DFT results

compound  case  functional  remark  Franck–Condon (vertical) transition level from charge +1 to +2, above E$_v$ of a-InGa$_3$Zn$_2$O$_8$ [eV]  Franck-Condon relaxation energy in charge state +2 after the vertical transition from +1 [eV]  mass-weighted displacement ΔQ between charge states +2 and +1 [amu^½ Å]
near-interface oxygen vacancy in a-HfO$_2$/a-InGa$_3$Zn$_2$O$_8$  z = 0.9 Å into a-HfO$_2$ (z = 0 at interface 2), bonding neighbors: 2 Hf, 1 Zn  HSE06  one site in one model; one charge is only metastable; not converged with the cell's size; a lower structure may be missing; this method missed its lab check; includes rebonding  1.87  1.87  12.2